First-principles data

* KSr₃Ir₂Ta₂O₁₂ [P4₂/n]: r²SCAN magnetic moment 0.05 μB/atom
* rock-salt SrS [Fm-3m]: r²SCAN+rVV10 density 3.65 g/cm³, energy above competing phases -387 meV/atom, cohesive energy 4.99 eV/atom [expt.: density = 3.7 g/cm³ (cubic, 288 K), cohesive energy = 212 kcal/mol (0 K)]
* La4CuAu2As8 [P2]: r²SCAN magnetic moment 0.00 μB/atom
* LaNi₂Si₂ [I4/mmm]: r²SCAN shear modulus 64 GPa, Young's modulus 164 GPa